1. Ag2HgSnS2Se2 (space group Fmm2), As substituting for S, 25% As: DFT (PBEsol) (remark: doubtful) net spin moment of the cell 0.070 μB, largest spin moment on one atom 0.015 μB
2. hexagonal WSi2 (space group P6222), Rh substituting for Si, 1 in 18: optB86b-vdW (remark: doubtful: it includes the strain energy of another functional's geometry) substitution energy 0.07 eV